Calculated properties

Compound & Symmetry & Case & Theory & Mean shielding of ¹¹B [ppm] & Spread of ¹¹B's shielding between its sites [ppm] \\
\hline
MgB7 & Imma & element: B & r2SCAN-L & 97 & 66.4 \\